PtCoF6 (R-3), +1.6% biaxial strain in the (10-10) plane, other dimensions held by DFT (PBEsol) -> largest on-site spin moment 2.589 Bohr magnetons, strain energy 2.231 meV atom⁻¹, mean biaxial stress (tension positive) 1.757 GPa
K4RbCsTe2H2 (I4/mmm), -1.5% uniaxial strain along [110] by DFT (LDA) -> volume per atom 30.1 Å³/atom